Simulation summary

compound	case	theory	remark	result
RuO2 (110) surface, no adsorbates	etch step HCl(g) → Cl (on 1 Ru) + H (on 1 O) (HCl splitting its H-Cl bond, starting over Ru and O), 1.18 nm² cell	RPBE//r2SCAN+rVV10	not checked against measurements; its electronic state is in doubt; r2SCAN+rVV10's magnetism here may be an artefact	reaction energy (from the separated reactants to the product) -1.36 eV
surface reaction SiH3SiH2_ads → SiH3_ads + SiH2_ads over Mo(321)	-	r2SCAN+rVV10//rev-vdW-DF2	not checked against measurements; an adsorbate has partly split	reaction energy (each species adsorbed separately) -1.28 eV
fluorinated anatase TiO2(101), with 5.2 terminal F and 5.2 bridging F per nm²	etch step *TiF2 + HCl(g) → *TiF2-Cl + H (on 1 F) (HCl splitting its H-Cl bond), 1.16 nm² cell	rev-vdW-DF2//r2SCAN+rVV10	not checked against measurements; other bonds change too; the product isn't quite the equation's	reaction energy (from the separated reactants to the product) 0.06 eV
methylated amorphous SiO2 (a model of SiOCH), with 2.8 Si-CH3 and 1.4 OH per nm²	reaction O-H* + GeH4 → O-GeH3* + H2, 1.45 nm² cell	rev-vdW-DF2//r2SCAN+rVV10	not checked against measurements; one patch of a glass that a learned potential made; the slab may have a lower form	reaction energy (from the separated reactants to the adsorbed products) -0.35 eV; reaction energy (from the separated reactants to the separated products) -0.28 eV; desorption energy of the gaseous product 0.07 eV
the reaction Rh(PF3)2* → Rh(PF3)* + PF3* on Rh(211)	-	r2SCAN+rVV10//rev-vdW-DF2	this method puts whole depositions too far uphill; the slab's lower magnetic state isn't used	reaction energy (each species adsorbed separately) -0.10 eV
amorphous HfO2 with 6.7 OH per 100 Å² of surface	reaction C5H13O2Si* + H2 → C5H14O2Si + H* at a full inhibitor layer of trimethoxy(propyl)silane (bound by Si(nPr)(OMe)3 + H* → SiC5H13O2* + CH4O; 2.5 per nm²), 1.19 nm² cell	ωB97M-V//r2SCAN+rVV10	r2SCAN+rVV10 missed its lab check on layers' densities and losses; one patch of a glass that a learned potential made; the reference surface relaxed to a lower form	reaction energy (from the separated reactants to the adsorbed products) 1.65 eV; reaction energy (from the separated reactants to the separated products) 2.40 eV; desorption energy of the gaseous product 0.75 eV
bare W(110) slab	reaction C4H10N* → C4H9* + HN* at a full inhibitor layer of butylamine (bound by BuNH2 → C4H10N* + ½ H2; 6.1 per nm²), 1.48 nm² cell	optB88-vdW//r2SCAN+rVV10	r2SCAN+rVV10 missed its lab check on layers' densities and losses; the products may lie far above their lowest places	reaction energy (to the adsorbed products) -0.23 eV
clean InN (10-10)	reaction Sc (adatom) + In (top layer) → Sc (top layer) + In (adatom) (an adatom's exchange into the top layer), 1.61 nm² cell	r2SCAN+rVV10	not checked against measurements	reaction energy -1.67 eV
hydrogen-transfer step NH3* + Me-amd* → NH2* + HMe-amd* over Ru(0001)	HMe-amd: N,N'-dimethylacetamidine, Me-amd: N,N'-dimethylacetamidinate	RPBE//rev-vdW-DF2	not checked against measurements	reaction energy (each species adsorbed separately) 0.41 eV
splitting off of C from adsorbed CNH, leaving adsorbed NH, on Si-terminated tetragonal WSi2(112)	-	rev-vdW-DF2	not checked against measurements; the surface itself rearranges	reaction energy (each species adsorbed separately) -0.34 eV
reaction N2* → 2 N* on Si-terminated TiSi(210) (axes b < c < a)	-	RPBE//rev-vdW-DF2	not checked against measurements	reaction energy (each species adsorbed separately) -1.17 eV
TiN(111) surface with 1 ML of NH at the lattice positions of the next N layer	reaction N-H* + Hf(NMe2)4 → N-Hf(NMe2)3* + HNMe2 (Hf(NMe2)4 = tetrakis(dimethylamido)hafnium), 0.93 nm² cell	optB88-vdW//r2SCAN+rVV10	not checked against measurements; includes a surface proton's move	reaction energy (from the separated reactants to the separated products) -0.87 eV